C trapped at a vacancy of Ru in RuSi (space group No. 221) was studied in r²SCAN (remark: not checked against measurements), where its base-10 logarithm of the number of vacancies per host atom needed to bind half of the carbon atoms at 100 °C equals -14.8, its base-10 logarithm of the number of vacancies per host atom needed to bind half of the carbon atoms at 400 °C equals -8.6 and its base-10 logarithm of the number of vacancies per host atom needed to bind half of the carbon atoms at 800 °C equals -5.8.
A Cl-for-C substitution (Cl_C) in 4H-SiC (4H polytype, charge 0, spin 1/2, on the hexagonal site of C, about Cs symmetry, nucleus: Cl with 3 Si at 2.20 to 2.51 Å, part of the defect, 2.51 Å from the atom with the most spin) was studied in r²SCAN on HSE06 geometries, where its quadrupolar coupling constant C_Q of chlorine-35 equals 19.2 MHz and its ∫(ρ↑ − ρ↓) dV over the atom's Voronoi cell equals 0.016 electrons.
the gas-phase ion-pair formation e⁻ + CF3NO → CF3N⁺ (rearranged) + O⁻ + e⁻ (parent molecule: trifluoronitrosomethane) was studied in PBE0-D3(BJ)//ωB97X-D3(BJ) (remark: not checked against measurements), where its thermochemical onset at 0 K equals 14.59 eV.
A surface Ru atom (bonded to 9 Ru, and to C of the adsorbate; 0.1 Å above the adsorbate-free surface's top heavy atom) beside reacted EtI (split into C2H5 (on Ru) and I (on Ru)) on pristine Ru(0001) (coverage = 0.99/nm2) was studied in r²SCAN+rVV10 (remark: other products may be lower), where its minimum Ru–Ru bond length equals 2.59 Å, its max. Ru-Ru bond distance equals 2.77 Å and its r(Ru_surf–C_ads) equals 2.17 Å.
O vacancy near the amorphous Al2O3/amorphous InGaZnO4 interface (within non-crystalline Al2O3, 5.1 Å from interface no. 1) was studied in HSE06 (remark: one site in one model; shallow levels aren't counted; a nearby site is lower; a lower state of another sort isn't counted; a lower structure may be missing), where its equilibrium charge state over the entire bandgap of amorphous InGaZnO4 equals 2 e.
Within harmonic transition-state theory on rev-vdW-DF2, NHNH* dissociation to NHN* + H* at the (111) surface of rhodium (remark: this method missed its lab check on barriers) is found to have a log10 k_fwd (s⁻¹) at 200 °C of 5.8, a log10 k_fwd (s⁻¹) at 300 °C of 7.1, a log10 k_fwd (s⁻¹) at 400 °C of 8.0, a log10 of the reverse reaction rate per site in s⁻¹ at unit coverages and 300 °C of 4.3 and a log10 of the probability of reaction per surface impingement from the gas at 300 °C of 0.0.
A surface Hf atom (bonded to 6 O, and to O of the adsorbate; 1.8 Å below the adsorbate-free surface's top heavy atom) beside the adsorbed product of the step (O)2Hf(NEtMe)2* + H2O → (O)2Hf(NEtMe)(OH)* + HNEtMe (earlier: Hf(NEtMe)4 binds at O-H and loses NEtMe as HNEtMe, then the grafted group loses NEtMe as HNEtMe to another O-H) on hydroxylated monoclinic HfO2(-111), with 2.3 terminal OH and 2.3 bridging OH per nm² (coverage 0.76 per nm²) was studied in r²SCAN ΔSCF on r²SCAN+rVV10 geometries (remark: its lab check passed, but had no case like this; its calibration, in a metal, may not carry over; the product may have lower forms; less sure for a transition metal in a compound), where its binding energy E_b of the hafnium 4f7/2 level with respect to the vacuum level of the surface without adsorbates (calibrated to one measured line) equals 21.43 eV.
CH3CH2CH2CH2* → CH3CH2CH2CH* + H* on the Si-terminated (10-11) surface of hexagonal MoSi2 was studied in harmonic transition-state theory on RPBE//rev-vdW-DF2, where its log10 k_fwd (s⁻¹) at 200 °C equals 3.4, its log10 k_fwd (s⁻¹) at 300 °C equals 5.0, its log10 k_fwd (s⁻¹) at 400 °C equals 6.2 and its log10 of the reverse reaction rate per site in s⁻¹ at unit coverages and 300 °C equals 3.9.
Within ωB97X-D3(BJ), gaseous TiCl2(NEt2)⁺ (singlet, rearranged, cation of: dichloro(diethylamido)titanium) is found to have a zero point energy (ZPE) of 3.885 eV.
Within RPBE//rev-vdW-DF2, Ni(PF3)* on Si-terminated NiSi2(111) (remark: the same calculation in rev-vdW-DF2 missed its lab check) is found to have a formation energy referenced to solid Ni and gas-phase HF, PH3 and H2 of -2.36 eV.
The reaction Si-H + H2O → Si-OH + H2 of one molecule with one Si-H bond in hydrogenated amorphous silicon nitride (a-SiN:H, 20 at.% H, Si44N62H26 supercell) (at one 1.48 Å Si–H bond selected for a low transition-state energy, attacked Si coordinated by 1 H and 3 N, leaving H by 1 Si) was studied in r²SCAN+rVV10 (remark: not checked against measurements; the glass is a bond-switching model), where its ΔE(free molecule + empty glass → pre-reaction complex) equals -0.80 eV.
gaseous AuMe(NMe3) was studied in PBE0-D3(BJ), where its Au-C bond length (central atom to ligand) equals 2.012 Å, its Au-N bond length (central atom to ligand) equals 2.182 Å, its intrinsic atomic orbital partial charge on the central gold equals 0.22 e and its Bader charge of the central Au atom equals 0.05 e.
an isolated slab of 10 cation layers cut parallel to the (010) plane of β-Ga2O3 (space group C2/m) (each surface loses 3 O per 69 Å² cell and gains 2 F per O lost, hkl referred to a 12.2 × 3.0 × 5.8 Å cell) was studied in r²SCAN+rVV10 (remark: not checked against measurements), where its average bond length in cation layer 1 from the surface (averaged over both surfaces) equals 1.911 Å, its average bond length in cation layer 2 from the surface (averaged over both surfaces) equals 1.912 Å, its average bond length in cation layer 3 from the surface (averaged over both surfaces) equals 1.929 Å, its average bond length in cation layer 4 from the surface (averaged over both surfaces) equals 1.929 Å and its average bond length in cation layer 5 from the surface (averaged over both surfaces) equals 1.929 Å.
the gas-phase abstraction Ru(cymene)(tmm) + H → Ru(cyclo[C(CH(CH2)(CH3))CHCHC(CH3)CHCH])(tmm) + H2 (cymene: p-cymene, tmm: trimethylenemethane) was studied in r²SCAN-D4//ωB97X-D3(BJ) (remark: the same calculation in ωB97M-V missed its lab check on transition metals' reaction enthalpies), where its ΔH_r(T = 298 K) equals -26.6 kJ mol⁻¹.
Within r²SCAN ΔSCF on r²SCAN+rVV10 geometries, a Cl atom (in Cl3Hf; bonded to Hf, and to La of the surface) of the adsorbed product of the step HfCl4 → HfCl3* + Cl* on bare h-La2O3(0001) (coverage = 0.83/nm2) (remark: not checked against measurements; the product may have lower forms) is found to have a Cl 2p3/2 CLS in the initial-state approximation, relative to Cl bonded to Hf in isolated HfCl4 molecules of -1.57 eV.
the gas-phase ion-pair formation e⁻ + HfCl3(OMe) → HfCl2(OMe)⁺ + Cl⁻ + e⁻ was studied in CCSD(T)//ωB97X-D3(BJ) (remark: not checked against measurements), where its thermochemical onset at 0 K equals 8.88 eV.
Within PBE0-D3(BJ)//ωB97X-D3(BJ), the gas-phase dissociative electron attachment e⁻ + VMe3 → VMe2 + CH3⁻ (remark: not checked against measurements) is found to have a thermochemical onset at 0 K of 2.31 eV.
the gas-phase reaction Mo(MeCp)(CO)(NO) + cyclo[NHSiH2NHSiH2] → MoH(cyclo[NSiH2NHSiH2])(MeCp)(CO)(NO) (second reactant: a molecular model of a silazane ring of two Si; surface modeled: silicon nitride) was studied in ωB97M-V//ωB97X-D3(BJ) (remark: not checked against measurements; a structure keeps a stray imaginary mode), where its ΔH_r(T = 298 K) equals -84.4 kJ mol⁻¹, its reaction free energy ΔG at 100 °C and 1 bar equals -16.5 kJ mol⁻¹, its reaction free energy ΔG at 200 °C and 1 bar equals 2.7 kJ mol⁻¹, its reaction free energy ΔG at 300 °C and 1 bar equals 21.9 kJ mol⁻¹ and its reaction free energy ΔG at 400 °C and 1 bar equals 41.0 kJ mol⁻¹.
Within r²SCAN+rVV10, an adatom of F on free-standing monolayer GaS is found to have a stable defect charge q (E_F = midgap) of 0.00 e.
H interstitial migration in ZnGaInO4 (space group No. 10) (with its cations ordered, path: the lowest for long-range travel along one line, charge +1) was studied in PBEsol (remark: a rival form or path lies close; not checked against measurements), where its minimum eigenvalue of ΔP_ij = P_ij(saddle) − ⟨P_ij(ground state)⟩, averaged over orientations, P being the elastic dipole tensor (positive for expansion) equals -5.1 eV, its middle principal value of the elastic dipole difference between the transition state and the orientational average of the ground state, positive for expansion equals -1.4 eV and its largest principal value of the saddle-point elastic dipole tensor relative to the orientationally averaged ground-state dipole tensor (positive for lattice expansion) equals 4.4 eV.
Within HSE06 (partly with r²SCAN force constants) + T-matrix and Boltzmann transport, a substitutional Mg dopant (Mg_C) in cubic diamond (C) (defect density 1e20 cm-3, +1 charge state, 3 unpaired spins, electron-phonon scattering not included) (remark: the same calculation in r2SCAN missed its lab check on dopants that give free carriers; leaves out scattering by the defect's spin or reorientation; from a small supercell, whose images affect the defect strongly) is found to have a relative decrease in lattice thermal conductivity κ_L at 300 K of 74 % and a thermal resistivity increment ΔW (300 K) of 1.1 m K/kW.
One Kr atom in hydrogenated amorphous SiCN with 39 atomic percent hydrogen (simulated as Si36N22C28H54) (bottleneck of one cell, d(center–nearest atom) = 1.69 Å in the unperturbed host, guest–host d_min = 2.72 Å for Kr···H) was studied in r²SCAN on r²SCAN+rVV10 geometries (remark: not checked against measurements; the glass is a bond-switching model), where its permeation energy barrier ΔE_perm (top of the easiest pathway through the glass, with the free gas as zero) equals 0.55 eV and its bottleneck energy of the easiest diffusion path through the glass, relative to the most stable site equals 0.62 eV.
Within ωB97M-V//ωB97X-D3(BJ), the gas-phase dissociative electron attachment e⁻ + Si(vinyl)Cl2 → Si(vinyl)Cl + Cl⁻ (remark: not checked against measurements) is found to have a thermochemical onset at 0 K of -0.47 eV.
Within HSE06, a W-for-Al substitution (W_Al) in YAG (Al5Y3O12) (lattice site of multiplicity 16 and Wyckoff letter a, bonded to 6 O, bond lengths averaging 1.92 Å) is found to have a 300 K emission peak width (FWHM) for capture of a VBM hole by the +1 charge state of 0.73 eV.